Cu-site Ag at the symmetric tilt grain boundary with (101) boundary plane and [010] tilt axis in θ-CuAl2, one solute atom per 0.92 nm² by RPBE (remark: not checked against measurements; a lower structure of the clean boundary exists) => ΔE_seg for the lowest-energy segregation site, bulk CuAl2 substitutional reference (negative = attractive) -0.19 eV